Calculated properties

Task: estimate the r2SCAN+rVV10 result for the band of the symmetric Si-C stretch of CH3 bonded to Si (mixed with the symmetric Si-O stretch of O bonded to two Si; motion of the slab's own bonds; one mode per cell) at the reacting site after the step O-H* + SiMe3(OEt) → O-SiMe3* + EtOH on amorphous SiO₂ with a surface OH density of 4.1 nm⁻² (simulation cell of 1.5 nm²) (remark: one small patch, and a learned potential made the glass; the product may have lower forms).
Answer: mean bond distance of the stretching bonds 1.856 Å and interatomic force constant along the bond axis, from the Cartesian Hessian 15.6 eV/Å²